Calculated properties

At the r²SCAN level, an O atom (neighbours Ga at 1.85 Å (which has 3 O), In at 2.17 Å (6 O), In at 2.22 Å (6 O); 3.18 Å from the defect) at an O vacancy (charge +1; the missing O was bonded to 2 In, 1 Ga and 1 Zn; nearest metals Ga at 1.8 Å, In at 2.2 Å, In at 2.6 Å, Zn at 2.7 Å and Ga at 3.7 Å) in amorphous In-Ga-Zn oxide (In:Ga:Zn = 3:1:2) (remark: not checked against measurements; a learned potential made the glass; it may ionize in a larger cell; this form is never the stable one in HSE06) shows an isotropic ¹⁷O hyperfine coupling of -45.8 MHz, a principal ¹⁷O hyperfine value (smallest in size) of -35.4 MHz, a principal ¹⁷O hyperfine value (middle in size) of -35.8 MHz and a principal ¹⁷O hyperfine value (largest in size) of -66.2 MHz.
At the LAK on r2SCAN geometries level, an O atom (neighbours Ga at 1.83 Å (which has 3 O), Zn at 1.98 Å (4 O), In at 2.17 Å (6 O); 3.24 Å from the defect) at an O vacancy (charge +1; the missing O was bonded to 2 In and 2 Ga; nearest metals Ga at 1.8 Å, Ga at 1.9 Å, In at 2.2 Å, In at 2.4 Å and Ga at 3.5 Å) in amorphous In-Ga-Zn oxide (In:Ga:Zn = 3:2:1) (remark: not checked against measurements; a learned potential made the glass; this form is never the stable one in HSE06) shows an isotropic ¹⁷O hyperfine coupling of -35.2 MHz, a principal ¹⁷O hyperfine value (smallest in size) of -22.8 MHz, a principal ¹⁷O hyperfine value (middle in size) of -23.3 MHz and a principal ¹⁷O hyperfine value (largest in size) of -59.4 MHz.
According to r²SCAN, an O atom (neighbours Ga at 1.81 Å (which has 3 O), Zn at 2.01 Å (4 O), In at 2.11 Å (5 O); 4.11 Å from the defect) at an O vacancy holding one H (charge 0; as H on metal; the missing O was bonded to 1 Ga and 2 Zn; nearest metals Zn at 1.9 Å, Ga at 1.9 Å, Zn at 2.2 Å, Ga at 2.8 Å and Zn at 2.9 Å) in InGaZnO4 in the amorphous state (remark: not checked against measurements; a learned potential made the glass; the structure isn't a minimum in HSE06; this form is never the stable one in HSE06) has an isotropic ¹⁷O hyperfine coupling of -39.1 MHz, a principal ¹⁷O hyperfine value (smallest in size) of -24.9 MHz, a principal ¹⁷O hyperfine value (middle in size) of -25.3 MHz and a principal ¹⁷O hyperfine value (largest in size) of -67.2 MHz.
At the r²SCAN level, an O atom (neighbours Zn at 1.94 Å (which has 3 O), Zn at 1.98 Å (4 O), Zn at 2.01 Å (4 O), Zn at 2.04 Å (4 O); 2.43 Å from the defect) at an O vacancy holding two H (charge +1; as two H on metals; the missing O was bonded to 2 Ga and 1 Zn; nearest metals Ga at 1.7 Å, Zn at 1.8 Å, Ga at 2.9 Å, Zn at 3.5 Å and Zn at 3.5 Å) in a-Ga-Zn-O (cation ratio Ga:Zn = 1:5) (remark: a learned potential made the glass; this form is never the stable one in HSE06) shows an isotropic ¹⁷O hyperfine coupling of -40.4 MHz, a principal ¹⁷O hyperfine value (smallest in size) of -19.3 MHz, a principal ¹⁷O hyperfine value (middle in size) of -19.4 MHz and a principal ¹⁷O hyperfine value (largest in size) of -82.4 MHz.
According to HSE06 on r2SCAN geometries, an O atom (neighbours Ga at 1.85 Å (which has 4 O), Ga at 1.86 Å (3 O), In at 2.13 Å (6 O); 2.84 Å from the defect) at an O vacancy (charge +1; the missing O was bonded to 1 Ga and 3 Zn; nearest metals Ga at 1.6 Å, Zn at 2.0 Å, Zn at 2.1 Å, Zn at 2.3 Å and Zn at 3.3 Å) in amorphous InGaZnO_x (In/Ga/Zn molar ratio 1/1/2) (remark: not checked against measurements; a learned potential made the glass; this form is never the stable one in HSE06) has an isotropic ¹⁷O hyperfine coupling of -35.2 MHz, a principal ¹⁷O hyperfine value (smallest in size) of -25.3 MHz, a principal ¹⁷O hyperfine value (middle in size) of -25.5 MHz and a principal ¹⁷O hyperfine value (largest in size) of -54.9 MHz.
According to HSE06 on r2SCAN geometries, an O atom (neighbours Ga at 1.78 Å (which has 3 O), Ga at 1.82 Å (4 O); 2.78 Å from the defect) at an O vacancy holding two H (charge +1; as H2; the missing O was bonded to 2 Ga and 2 Zn; nearest metals Ga at 1.9 Å, Zn at 2.4 Å, Zn at 3.0 Å, Zn at 3.0 Å and Ga at 3.1 Å) in amorphous Ga-Zn oxide (Ga:Zn = 1:1) (remark: not checked against measurements; a learned potential made the glass; this form is never the stable one in HSE06) has an isotropic ¹⁷O hyperfine coupling of -49.1 MHz, a principal ¹⁷O hyperfine value (smallest in size) of -39.2 MHz, a principal ¹⁷O hyperfine value (middle in size) of -39.4 MHz and a principal ¹⁷O hyperfine value (largest in size) of -68.7 MHz.
At the HSE06 on r2SCAN geometries level, an O atom (neighbours Ga at 1.79 Å (which has 4 O), Ga at 1.86 Å (3 O), Ga at 1.89 Å (4 O); 2.98 Å from the defect) at an O vacancy (charge +1; the missing O was bonded to 3 Ga; nearest metals Ga at 1.8 Å, Ga at 2.1 Å, Ga at 3.0 Å, Ga at 3.2 Å and Ga at 3.3 Å) in Ga2O3 in the amorphous state (remark: not checked against measurements; a learned potential made the glass; this form is never the stable one in HSE06) shows an isotropic ¹⁷O hyperfine coupling of -43.7 MHz, a principal ¹⁷O hyperfine value (smallest in size) of -35.7 MHz, a principal ¹⁷O hyperfine value (middle in size) of -36.2 MHz and a principal ¹⁷O hyperfine value (largest in size) of -59.4 MHz.
According to LAK on r2SCAN geometries, an O atom (neighbours Ga at 1.86 Å (which has 3 O), Zn at 2.02 Å (4 O), In at 2.20 Å (6 O), Zn at 2.37 Å (6 O); 3.02 Å from the defect) at an O vacancy (charge +1; the missing O was bonded to 1 Ga and 2 Zn; nearest metals Ga at 1.8 Å, Zn at 2.0 Å, Zn at 2.8 Å, Zn at 3.0 Å and Zn at 3.3 Å) in amorphous InGaZnO_x (In/Ga/Zn molar ratio 2/1/1) (remark: not checked against measurements; a learned potential made the glass; this form is never the stable one in HSE06) has an isotropic ¹⁷O hyperfine coupling of -42.7 MHz, a principal ¹⁷O hyperfine value (smallest in size) of -31.1 MHz, a principal ¹⁷O hyperfine value (middle in size) of -31.4 MHz and a principal ¹⁷O hyperfine value (largest in size) of -65.6 MHz.